Computed values

formula & symmetry & functional & refractive index at 589 nm (E ⊥ c) & nc(589 nm) \\
\hline
CaRh2O6 & P-31m & r2SCAN shifted to the HSE06 gap & 2.33 & 2.14 \\